* O$_6$TeW in Fm-3m, cubic: DFT (r2SCAN) (remark: doubtful: it includes the strain energy of another functional's geometry) energy relative to the P4mm structure -10.53 meV/atom
* ordered InAs$_{0.5}$Sb$_{0.5}$ in P4mm, tetragonal, initial symmetry Pmm2: PBEsol+D3(BJ) (remark: doubtful: it includes the strain energy of another functional's geometry) energy relative to the P4mm structure 0.06 meV/atom
* cubic barium metatitanate in Pm-3m, cubic: MACE-MPA-0+D3(BJ) (machine-learned potential) energy relative to the P4mm structure 4.51 meV/atom
* CuInO2 in Pna21: SevenNet-0 (machine-learned potential) energy relative to the P4mm structure -160.6 meV/atom